Simulation summary

* gas-phase DEA pathway of Te(CF3)Cl with TeCl⁻ as the ionic fragment and CF3 as the neutral fragment: ωB97M-V//ωB97X-D3(BJ) (remark: not checked against measurements) thermodynamic threshold (T = 0 K) -0.21 eV
* two-atom system of uncharged Cu and Re in free space, lowest-energy spin-unrestricted solution found: scalar-relativistic Hartree-Fock (remark: unlike r2SCAN's) net number of unpaired electrons at 0.35 Å 2, net number of unpaired electrons at 1.5 Å 6, net number of unpaired electrons at 1.6 Å 6
* clean Si(001)-2×1, with one C atom just under the site, reaction PH3(g) → PH2* + H* (dissociative adsorption) at the two atoms of one dimer (bare Si and bare Si), 2.36 nm² cell: transition-state theory on r2SCAN+rVV10 (remark: this method missed its lab check on barriers) log₁₀ of the rate of crossing the barrier from the gas, per free site, in s⁻¹, at p = 1 Torr and T = 800 °C 4.5, log₁₀ of the rate of crossing the barrier from the gas, per free site, in s⁻¹, at p = 1 Torr and T = 1000 °C 4.2
* a free-standing (110) film of 6 cation layers cut from tetragonal (P42/nmc) ZrO2, indexed on a 3.6 × 3.6 × 5.2 Å cell, with 2 H2O taken up on each face per 26 Å² cell: one-shot HSE06 on r2SCAN+rVV10 orbitals and geometries (remark: not checked against measurements) formation energy relative to monoclinic P21/c bulk and gas-phase H2O at 0 K 66.0 meV per cation, bulk energy of the parent phase with respect to monoclinic P21/c bulk 96.6 meV per cation
* an O vacancy in amorphous In-Zn oxide (In:Zn = 1:2), mean over samples: HSE06 + transition-state theory with r2SCAN prefactors (remark: a learned potential made the glass; not checked against measurements) activation energy of diffusion for the defect in the +2 charge state, 100–400 °C 1.19 eV
* bare Si(100)-p(2×2) surface with asymmetric dimers, one impact of a neutral 25 eV H atom, θi = 0° from the normal, aim point 0.1 Å off the topmost Si, impact parameter b = 0.10 Å (top Si) and 1.82 Å (Si, 1.4 Å deep), T_slab = 0 K: RPBE molecular dynamics (remark: not checked against measurements; the pseudopotentials make the closest collision's repulsion too low; one trajectory, not a mean) number of the slab's bonds left broken (between the atoms that remain, after relaxing) 0.00, number of new bonds in the slab (between the atoms that remain, after relaxing) 0.00
* amorphous Si3N4 with 4.3 NH2 and 4.3 NH per 100 Å² of surface, reaction N-H* + SiMe2Cl2 → N-SiMe2Cl* + HCl (SiMe2Cl2 = dichlorodimethylsilane), 10 Pa gas pressure, 1.16 nm² cell: transition-state theory on optB88-vdW//r2SCAN+rVV10 (remark: not checked against measurements; its edge-sharing tetrahedra may be unusually reactive; one patch of a glass that a learned potential made; other bonds change too; the adsorbed by-product has given its proton to another atom; the slab has a lower form) Arrhenius activation energy for desorption of the gaseous product at 250 °C 0.87 eV, log10 of the desorption rate constant of the gaseous product in s⁻¹ at 250 °C 7.6
* Al (Fm-3m, cubic), Ag_Al at the 1/2⟨110⟩ edge dislocation, b = 1/2⟨110⟩, ξ ∥ ⟨112⟩, (111) glide plane, defect repeated periodically every 9.8 Å along the line: GGA-PBEsol distance between Ag and its closest neighboring atom in the bulk 2.84 Å, Löwdin charge of Ag in the bulk 0.83 e
* Ni2Al3 intermetallic (P-3m1, trigonal), V_Ni–V_Al complex: PBEsol + transition-state theory with r2SCAN vibrations (remark: the same calculation in r2SCAN missed its lab check on diffusion in compounds; a lower path may exist) log10 of the defect diffusivity in the basal plane in cm²/s at 300 °C -13.9
* the aqueous cleavage of the Si-N bond of Si(NH2)3-NHSi(OH)3 (a cluster model of silicon nitride) by HF, 3 further explicit waters, etchant at 1 mol/L, associative path: ωB97M-V/C-PCM//B3LYP-D4 (remark: this method missed its lab check; probably overstates the barrier, as another protonated group would leave first; ωB97M-V's Si-N barriers are far below those from measured etch rates) maximum Gibbs energy rise from the reactants or any minimum to a later transition state at 25 °C 39.6 kJ mol⁻¹, decadic logarithm of the Eyring–Polanyi rate per bond in s⁻¹ at 25 °C with etchant at 1 mol dm⁻³ 5.9
* argutite (GeO2), arsenic incorporated on the oxygen sublattice: HSE (remark: not checked against measurements) zero-phonon line for hole capture in charge state -1 3.48 eV, Franck–Condon shift for hole capture at charge -1 0.99 eV, ⟨ħω⟩ (h⁺ capture, initial q = -1) 62 meV, lower-bound Huang-Rhys factor for capture of a hole by the defect with charge -1 15.9, ΔEb (classical, nonradiative hole capture, q = -1) 1.57 eV, peak emission energy Eem for hole capture at charge -1 (if radiative) 2.49 eV
* amorphous silicon oxycarbide with 9% C and no H (modelled as Si42C10O64), reaction Si-O + NH3 → Si-NH2 + H-O of one molecule with one Si-O bond, at one 1.61 Å bond picked as typical, with the attacked Si bonded to 4 O, and the leaving O to 2 Si at an angle of 122° to the bond: r2SCAN+rVV10 (remark: the glass is a bond-switching model; other bonds change too) zero-point energy correction to the reaction energy (relative to the free gas and the empty glass) 0.11 eV